DFT results

r2SCAN meta-GGA run on Hf2Zr2SO5 (P1) finished: avg. distance from O to its 4 NNs = 2.208 Å